With r2SCAN+rVV10, we obtain for a free-standing 2D crystal of MoSSe (space group P3̄m1) (1 layer) a calculated minimum vertical band gap of 1.783 eV.
With HSE06@PBE, we obtain for a (101̄0)-oriented wurtzite magnesium telluride surface (space group P6₃mc) (11.9 Å film) a calculated minimum vertical band gap of 3.243 eV. Experimentally, bulk MgTe (β, wurtzite, P63mc) has a band gap of 3.49 eV (direct).
With LDA, we obtain for a free-standing 2D crystal of PtPI (space group P3m1) (1 layer) a calculated minimum vertical band gap of 1.539 eV.
Calculations on a (100)-oriented ordered AlP₀.₆As₀.₄ surface (space group Imm2) (4.0 Å film) with HSE06@PBE yield a calculated minimum vertical band gap of 2.936 eV.
Calculations on β-tellurium trioxide with PBE+D4 yield a calculated minimum vertical band gap of 1.045 eV.
Calculations on the (0001) surface of 4H-Ge (space group P63/mmc) (13.3 Å film, hydrogen-capped) with rev-vdW-DF2 (remark: doubtful: the gap is so narrow that the bands may be crossed or inverted) yield a calculated minimum vertical band gap of 0.051 eV.
With LDA, we obtain for a sheet of 2H-SnS2 (space group P-3m1) (5 layers) a calculated minimum vertical band gap of 1.490 eV. In the lab, bulk SnS2 (CdI2 type (C6), P-3m1) shows a smallest direct gap of 2.88 eV (direct transition, optical absorption).
With PBEsol, we obtain for a (112̄0)-oriented cadmium tin phosphide surface (space group R3m) (4.2 Å film) a calculated minimum vertical band gap of 1.443 eV. In the lab, bulk CdSnP2 (I-42d) shows a band gap of 1.2 eV.
With PBEsol, we obtain for a (112̄0)-oriented wurtzite silicon carbide surface (9.2 Å film, hydrogen-capped) a calculated minimum vertical band gap of 2.678 eV. When bulk SiC (cubic, F-43m) is measured, the smallest direct gap is 6.0 eV (300 K).
With HSE06, we obtain for a (010)-oriented titanium orthosilicate surface (space group Pmc2₁) (15.3 Å film) a calculated minimum vertical band gap of 4.717 eV.
Calculations on a (010)-oriented orthorhombic KCNS surface (16.4 Å film) with r2SCAN+rVV10 yield a calculated minimum vertical band gap of 4.621 eV.
Calculations on a (001)-oriented alpha-lead fluoride surface (space group Pnma) (3.8 Å film) with HSE06@PBE yield a calculated minimum vertical band gap of 5.909 eV. Experiment gives bulk PbF2 (cubic, Fm-3m) a band gap of 5.0 eV.